{"compound": "NbTl₃O₄", "space_group": "Imm2", "method": "DFT (r2SCAN)", "cell parameter a [Å]": 6.181, "length of lattice vector b [Å]": 8.409, "cell parameter along the c axis [Å]": 6.591, "density [g/cm^3]": 7.465, "mean NN distance [Å]": 2.080}
{"compound": "Al₆TaTi", "space_group": "P4/mmm", "method": "DFT-PBEsol", "density of states N(E) averaged over approximately E_F ± 0.2 eV [states/eV per atom]": 0.281}
{"compound": "Zn₃PdNi₂Rh₃Al₃", "space_group": "Imm2", "method": "DFT-PBEsol", "volume per atom [Å³/atom]": 12.8}
{"compound": "Zn₃MgO₄", "space_group": "P4̄3m", "system": "-1.5% uniaxial strain along [001]", "method": "PBEsol on HSE06 bands+SOC", "electron mobility (directional average, 300 K) [cm²/(V s)]": 237.6, "electron mobility along the stress direction at 300 K [cm²/(V s)]": 236.1, "mean transverse electron mobility (⊥ to the loading axis, 300 K) [cm²/(V s)]": 238.4}
{"compound": "MoSe2", "space_group": "P63mc", "method": "optB88-vdW", "volume per atom [Å³/atom]": 20.7}
{"compound": "Hf3STe3Se2", "space_group": "P1", "method": "optB88-vdW", "density of states N(E) averaged over approximately E_F ± 0.4 eV [states/eV per atom]": 0.161}
{"compound": "Nb₂Ta₃VC₃", "space_group": "P3m1", "method": "MS2", "remark": "doubtful: it includes the strain energy of another functional's geometry", "formation energy from the elements [eV atom⁻¹]": -0.53}
{"compound": "ZrSn2S4Se2", "space_group": "Cm", "method": "HSE06+D3(BJ)", "remark": "without LO-TO splitting", "highest phonon wavenumber at q = 0 (without LO–TO splitting) [cm⁻¹]": 342}
{"compound": "AlSc₂N₃", "space_group": "P3̄m1", "method": "DFT-PBEsol", "lowest zone-center optical phonon frequency (negative if imaginary) [cm⁻¹]": 185.8, "orientation-averaged phonon thermal conductivity at 300 K [W m⁻¹ K⁻¹]": 22.66, "phonon thermal conductivity κ_ph in the plane normal to c at 300 K [W m⁻¹ K⁻¹]": 23.21, "lattice thermal conductivity parallel to c (300 K) [W m⁻¹ K⁻¹]": 21.57, "average κ_L at 300 K (isotopically pure) [W m⁻¹ K⁻¹]": 22.67}
{"compound": "Zn₂SiGeSe₆", "space_group": "R3", "method": "rVV10", "volume per atom [Å³/atom]": 23.1}
{"compound": "Hg2SeTe", "space_group": "Pmmn", "method": "DFT-PBEsol", "formation energy from the elements [eV atom⁻¹]": -0.09}
{"compound": "Zn₂HgMgSe₄", "space_group": "P3m1", "method": "AM05", "formation energy from the elements [eV atom⁻¹]": -0.66}
{"compound": "CdMgSeS", "space_group": "Pmm2", "method": "DFT (r2SCAN)", "lowest zone-center optical phonon frequency (negative if imaginary) [cm⁻¹]": 45.63}
{"compound": "YPdP", "space_group": "P63/mmc", "system": "+2% biaxial strain in the (0001) plane", "method": "PET-OMat-S (machine-learned potential)", "energy difference ΔE with respect to the unstrained lattice [meV per atom]": 11.54, "average in-plane normal stress (+ tensile, − compressive) [GPa]": 4.912}
{"compound": "Cu₃Ga₂ScO₆", "space_group": "C2/m", "method": "PET-MAD-S 1.6 (machine-learned potential)", "v_t (polycrystal) [km/s]": 3.232, "θ_D from elastic constants [K]": 478.2}
{"compound": "ZnPdPtHf", "space_group": "I4̄m2", "method": "r²SCAN-L", "theoretical bandgap energy [eV]": 0.00}
{"compound": "SnPb₅S₅Se", "space_group": "P3m1", "system": "+1.2% biaxial strain in the (0001) plane", "method": "hybrid DFT (HSE06)", "theoretical bandgap energy [eV]": 0.58}
{"compound": "MoSiGe", "space_group": "P3₂12", "method": "r²SCAN+SOC", "mixing energy relative to MoSi₂ and MoGe₂ in the P6222 structure [meV per atom]": 32.77}
{"compound": "SbInS3", "space_group": "R3c", "method": "DFT (r2SCAN)", "lowest zone-center optical phonon frequency (negative if imaginary) [cm⁻¹]": 51.98, "mean electronic dielectric constant ε_∞": 8.632, "isotropically averaged refractive index n(λ → ∞)": 2.938}
{"compound": "GaInB₂N₄", "space_group": "Amm2", "system": "+2.4% uniaxial strain along [010]", "method": "DFT-PBEsol", "static relative permittivity": 37.5}
{"compound": "Ga₆PSb₅", "space_group": "P3m1", "method": "DFT (r2SCAN)", "volume per atom [Å³/atom]": 27.4}
{"compound": "MgSrO₂", "space_group": "P4/mmm", "method": "rigid-ion Morse (force field)", "bulk modulus [GPa]": 96}
{"compound": "Ga₂S₂Se", "space_group": "Cc", "system": "-3% biaxial strain in the (001) plane", "method": "DFT-PBEsol", "energy difference ΔE with respect to the unstrained lattice [meV per atom]": 9.720, "average in-plane normal stress (+ tensile, − compressive) [GPa]": -2.584}
{"compound": "Ge₂SSeTe₂", "space_group": "P3m1", "method": "DFT (LDA)", "volume per atom [Å³/atom]": 22.7}